[r2SCAN+rVV10] substrate-free HfO2 film 8 cation layers thick, cut parallel to the (001) plane of the monoclinic P21/c crystal, 26 Å² surface cell, 2 × (one O swapped for 2 F) on each of the top and bottom faces (remark: the same calculation in HSE06 missed its lab check; the k-mesh can miss a band edge): mean bulk-based ionization potential (IP) of the top and bottom surfaces = 9.48 eV
[one-shot HSE06 on r2SCAN+rVV10 orbitals and geometries] substrate-free ZrO2 film 7 cation layers thick, cut parallel to the (112) plane of the tetragonal P42/nmc crystal, indexing cell: 3.6 × 3.6 × 5.2 Å, adsorbates: none (remark: not checked against measurements; the k-mesh can miss a band edge): IP (average of both sides) = 7.03 eV, electron affinity averaged over both surfaces = 2.13 eV, calculated Eg (counting any surface states) = 4.90 eV
[r2SCAN+rVV10] unsupported 3-cation-layer Hf0.5Zr0.5O2 (101) slab cleaved from the centrosymmetric orthorhombic Pbcn phase, clean slab, Hf and Zr on alternating planes, indexed to a 4.9 × 5.7 × 5.2 Å bulk cell (remark: not checked against measurements; the film left that phase as it relaxed, and what it became depends on the search; the k-mesh can miss a band edge): ionisation potential referenced to the higher of the two faces' vacuum levels = 7.01 eV, ionisation potential referenced to the lower of the two faces' vacuum levels = 6.98 eV, electron affinity of the surface with the higher vacuum level = 2.66 eV, electron affinity Eea of the termination with the lower vacuum energy = 2.63 eV, calculated Eg (counting any surface states) = 4.35 eV